First-principles data

* ZnCo₄Ti in F4̄3m, #216: r2SCAN mean Bader charge (Ti) 1.41 e, mean Bader charge (Co) -0.38 e, mean Bader charge (Zn) 0.11 e
* CoRuO4 in P21/c: r²SCAN+U mean Bader charge (Co) 1.76 e, mean Bader charge (Ru) 2.18 e, mean Bader charge (O) -0.98 e
* Tl(NO₃)₃·3H₂O in R3̄, #148: r²SCAN+rVV10 mean Bader charge (Tl) 1.80 e, mean Bader charge (N) 0.89 e, mean Bader charge (H) 0.65 e, mean Bader charge (O) -0.69 e
* C₁₂H₂₄HgI₂O₆ in C2/m, #12: r²SCAN+rVV10 mean Bader charge (Hg) 0.67 e, mean Bader charge (H) 0.03 e, mean Bader charge (C) 0.51 e, mean Bader charge (O) -1.12 e, mean Bader charge (I) -0.33 e
* Al₃GaN₄ in Pmn2₁, #31: r2SCAN mean Bader charge (Ga) 1.64 e, mean Bader charge (Al) 2.49 e, mean Bader charge (N) -2.27 e
* Rh₃Sc₂Si in R3̄m, #166: r2SCAN mean Bader charge (Sc) 1.58 e, mean Bader charge (Rh) -1.17 e, mean Bader charge (Si) 0.36 e
* AlAgSbS₄ in Imma, #74: r2SCAN mean Bader charge (Ag) 0.46 e, mean Bader charge (Al) 2.35 e, mean Bader charge (Sb) 1.45 e, mean Bader charge (S) -1.07 e
* Cu₂BiTe₂ in P6₃/mmc, #194: r²SCAN+rVV10 mean Bader charge (Bi) 0.53 e, mean Bader charge (Cu) 0.05 e, mean Bader charge (Te) -0.31 e
* RhNi₂Ca₄C₅ in C2/m, #12: r2SCAN mean Bader charge (Ca) 1.45 e, mean Bader charge (Ni) -0.20 e, mean Bader charge (Rh) -0.51 e, mean Bader charge (C) -0.98 e
* NpTe₂Br₂ in C2/m, #12: r²SCAN+rVV10 mean Bader charge (Np) 1.86 e, mean Bader charge (Te) -0.29 e, mean Bader charge (Br) -0.64 e
* TaSe₂ in R3̄m, #166: r²SCAN+rVV10 mean Bader charge (Ta) 1.71 e, mean Bader charge (Se) -0.86 e
* PdMn₅S₈ in F4̄3m, #216: r2SCAN mean Bader charge (Mn) 1.31 e, mean Bader charge (Pd) 0.34 e, mean Bader charge (S) -0.86 e
* C₈H₈OS₂ in P1̄, #2: r²SCAN+rVV10 mean Bader charge (C) 0.06 e, mean Bader charge (H) 0.04 e, mean Bader charge (O) -1.15 e, mean Bader charge (S) 0.17 e
* CuRu₄Ti₅ in P4/mmm, #123: r2SCAN mean Bader charge (Ti) 1.41 e, mean Bader charge (Ru) -1.48 e, mean Bader charge (Cu) -1.13 e
* PdCo₂Zr₈ in C2/m, #12: r2SCAN mean Bader charge (Zr) 0.83 e, mean Bader charge (Co) -2.21 e, mean Bader charge (Pd) -2.21 e
* Bi₅Sn₂Ba₅ in C2/m, #12: r²SCAN+rVV10 mean Bader charge (Ba) 1.24 e, mean Bader charge (Sn) -0.40 e, mean Bader charge (Bi) -1.08 e